Simulation summary

With vdW-DF-C09, we obtain for the (10-11) facet of AuHfN [No. 166] (12.1 Å thick film) (remark: doubtful: the cells may differ in a second way, such as a distortion that only some of them made, so their differences needn't come from the stated change) an electron affinity of 4.36 eV. Calculations on a neutral Se-on-S antisite (Se_{S}) (site 1 of 9) in a sheet of Mo3W2S9Se (30-atom supercell) with optPBE-vdW (remark: doubtful) yield an electron affinity of 4.06 eV. With HLE17, we obtain for the (110) facet of IrRaNaH6 [No. 216] (5.6 Å thick film) an electron affinity of 1.48 eV. With MS-PBEl, we obtain for the (100) facet of TiRb2Cl4Br2 [No. 139] (14.3 Å thick film) an electron affinity of 4.50 eV. With LDA, we obtain for the (001) surface of In2O3 [C2/m] (19.8 Å film) an electron affinity of 6.13 eV. In experiments on In2O3 (Ia-3), the electron affinity is 4.5 eV. Calculations on an As atom occupying an O lattice site (As_{O}) (next to 2 Ge and 1 Pd) in a sheet of Pd2GeO6 (1 in every 30 substituted) with r²SCAN (remark: doubtful) yield an electron affinity of 6.39 eV. With r²SCAN, we obtain for a (010) thin film of LaAcS4 (thickness ≈ 8 Å, indices referred to the ordered cell, Sc substituted for the outermost Ac) an electron affinity of 3.55 eV. With r²SCAN, we obtain for the (11-20) facet of Zn4HgS2Te3 [No. 160] (8.3 Å thick film) an electron affinity of 3.75 eV. Calculations on the (010) facet of HgCd3S3Se [No. 8] (10.4 Å thick film) with HSEsol yield an electron affinity of 4.29 eV. With r2SCAN+D3(BJ), we obtain for the (010) facet of AlBa2SiP [No. 11] (17.3 Å thick film) an electron affinity of 2.60 eV. Calculations on the (001) facet of GaBi3O6 [No. 14] (4.1 Å thick film) with GGA-PBEsol (remark: doubtful: the cell's symmetry or starting geometry may have kept it from a lower structure) yield an electron affinity of 3.15 eV. With LDA, we obtain for a sheet of WSeTe [Pmmn] (1 layer) an electron affinity of 3.77 eV. Calculations on the (100) facet of GaCdNO [No. 29] (11.6 Å thick film) with HSE yield an electron affinity of 4.16 eV. With r²SCAN, we obtain for the (100) facet of BiMgBaH [No. 129] (7.1 Å thick film) an electron affinity of 2.62 eV. With r²SCAN, we obtain for the (11-20) facet of BiZnSrH [No. 156] (13.5 Å thick film) an electron affinity of 2.86 eV. With HSE, we obtain for the (100) facet of Mg3SSe2 [No. 71] (9.5 Å thick film) an electron affinity of 3.51 eV.